| Crystal | Symmetry | System | Method | Remark | Result |
|---|---|---|---|---|---|
| 3C-SiC | F-43m | Li on C's site, charge +3, Li relaxed off the site, like an interstitial beside a vacancy, no free-carrier scattering, 1e20 defects/cm³ | HSE06 (partly with r²SCAN force constants) + T-matrix and Boltzmann transport | the same calculation in r2SCAN missed its lab check on dopants that give free carriers; the defect's scattering is probably a little low; may not be converged in the phonon mesh; from a small supercell, whose images affect the defect strongly | lattice thermal conductivity at 300 K (with only the defect's force-constant change) 214 W/(m K) |
| diamond cubic silicon | - | substitutional platinum dopant, charge +1, 1 unpaired electron, no free-carrier scattering | PBEsol (partly with r²SCAN force constants) + T-matrix and Boltzmann transport | the same calculation in r2SCAN missed its lab check on dopants that give free carriers; leaves out scattering by the defect's spin or reorientation; rough, as its electronic state depends on the k-points | lattice thermal conductivity at 300 K (1e17 defects/cm³) 128 W/(m K); lattice thermal conductivity at 300 K (1e18 defects/cm³) 114 W/(m K); lattice thermal conductivity at 300 K (1e19 defects/cm³) 81.6 W/(m K); lattice thermal conductivity at 300 K (1e20 defects/cm³) 37.3 W/(m K) |
| monoclinic hafnium oxide | P21/c | silicon-on-hafnium substitution, neutral, Si relaxed off the site, 1e20 defects/cm³, axes a < b < c | PBEsol (partly with r²SCAN force constants) + T-matrix and Boltzmann transport | the same calculation in r2SCAN missed its lab check; the host's anharmonic force constants fit less well than usual; rough, as an atom is too loosely held to be harmonic | lattice thermal conductivity at 300 K (along a) 7.16 W/(m K); lattice thermal conductivity at 300 K (along b) 8.70 W/(m K); lattice thermal conductivity at 300 K (perpendicular to a and b) 6.43 W/(m K) |
| beta-gallium oxide | - | aluminum-on-gallium substitution, tetrahedral Ga site, neutral, 1e20 defects/cm³, averaged over directions | PBEsol (partly with r²SCAN force constants) + T-matrix and Boltzmann transport | the same calculation in r2SCAN missed its lab check | lattice thermal conductivity at 300 K (with only the defect's mass change) 16.5 W/(m K); lattice thermal conductivity at 300 K (with only the defect's force-constant change) 16.8 W/(m K) |
| alpha-alumina | - | carbon-on-oxygen substitution, charge -2, no free-carrier scattering, 1e20 defects/cm³, averaged over directions | HSE06 (partly with r²SCAN force constants) + T-matrix and Boltzmann transport | the same calculation in r2SCAN missed its lab check on dopants that give free carriers; the defect's scattering is probably a little low; the change in the bonds probably reaches beyond the atoms calculated | lattice thermal conductivity at 300 K (with only the defect's force-constant change) 32.2 W/(m K) |
| indium gallium zinc oxide (ZnInGaO4) | R3m | scandium-on-gallium substitution, ordered model, neutral, 1e20 defects/cm³, averaged over directions | r²SCAN + T-matrix and Boltzmann transport | this method missed its lab check; the real, disordered material conducts heat much less well | lattice thermal conductivity at 300 K (free paths limited by boundaries to 20 nm) 5.65 W/(m K); lattice thermal conductivity at 300 K (free paths limited by boundaries to 100 nm) 10.2 W/(m K); lattice thermal conductivity at 300 K (free paths limited by boundaries to 1000 nm) 17.2 W/(m K) |
| cubic indium phosphide | F-43m | hydrogen-on-phosphorus substitution, charge +2, H relaxed off the site, no free-carrier scattering | PBEsol (partly with r²SCAN force constants) + T-matrix and Boltzmann transport | the same calculation in r2SCAN missed its lab check on dopants that give free carriers; the defect's scattering is probably a little low | lattice thermal conductivity at 300 K (1e17 defects/cm³) 49.8 W/(m K); lattice thermal conductivity at 300 K (1e18 defects/cm³) 42.9 W/(m K); lattice thermal conductivity at 300 K (1e19 defects/cm³) 27.5 W/(m K); lattice thermal conductivity at 300 K (1e20 defects/cm³) 12.8 W/(m K); lattice thermal conductivity at 300 K (1e21 defects/cm³) 4.74 W/(m K) |
| zinc-blende GaAs | F-43m | P on As's site, neutral, 1e20 defects/cm³ | PBEsol (partly with r²SCAN force constants) + T-matrix and Boltzmann transport | the same calculation in r2SCAN missed its lab check | lattice thermal conductivity at 300 K (with only the defect's mass change) 33.1 W/(m K); lattice thermal conductivity at 300 K (with only the defect's force-constant change) 35.3 W/(m K) |